crystal & case & functional & remark & result \\
\hline
a-InGaO (In:Ga = 1:2) & O atom (bonded to 2 In and 1 Ga; 2.92 Å from the defect) at an O vacancy (charge +2; the missing O was bonded to 1 In and 2 Ga; nearest metals Ga at 2.1 Å, Ga at 2.4 Å, Ga at 2.8 Å, In at 3.2 Å and Ga at 3.4 Å) & r2SCAN & such values missed their lab check; a learned potential made the glass; includes a lasting rearrangement of the glass & C_Q (e²qQ/h) of ¹⁷O 5.08 MHz; quadrupolar asymmetry 0.30 \\
a-InGaO (In:Ga = 2:1) & O atom (bonded to 2 In and 2 Ga; 2.80 Å from the defect) at an O vacancy with one H 4.4 Å away (charge +1; as H on metal; the missing O was bonded to 1 In and 2 Ga; the metals nearest to the vacant site are Ga at 2.1 Å, Ga at 2.5 Å, In at 2.7 Å, In at 3.1 Å and Ga at 3.2 Å) & LAK on r2SCAN geometries & such values missed their lab check; a learned potential made the glass & C_Q (e²qQ/h) of ¹⁷O -1.47 MHz \\
amorphous Ga-Zn oxide (Ga:Zn = 5:1) & O atom (of a hydroxyl; neighbours Ga at 1.87 Å (which has 4 O), Ga at 1.91 Å (4 O); H at 1.009 Å; 1.01 Å from the defect) at interstitial H (charge +1; as a hydroxyl; nearest metals Ga at 2.4 Å, Ga at 2.5 Å, Ga at 2.5 Å, Zn at 3.0 Å and Ga at 3.1 Å) & r2SCAN & such values missed their lab check; a learned potential made the glass; the sign means little, as η is near 1 & C_Q (e²qQ/h) of ¹⁷O 5.08 MHz; quadrupolar asymmetry 0.80 \\
a-InGaZnO$_{4}$ & O atom (bonded to 3 In and 1 Zn; 3.49 Å from the defect) at an O vacancy holding one H (charge -1; as H on metal; the missing O was bonded to 1 In and 2 Ga; nearest metals Ga at 1.7 Å, Ga at 1.8 Å, In at 2.4 Å, Zn at 2.8 Å and Zn at 3.2 Å) & HSE06 on r2SCAN geometries & such values missed their lab check; a learned potential made the glass; metals trap two of the electrons, and in HSE06 such forms are almost never as stable as charge +1 & C_Q (e²qQ/h) of ¹⁷O -2.42 MHz \\